orthorhombic Ti2Ni2GeSi [Pmc2_1, orthorhombic] by DFT (r2SCAN) -> V/N 13.3 Å³/atom
Fe6InAlH2 [Fm-3m] by DFT (r2SCAN) -> V/N 10.8 Å³/atom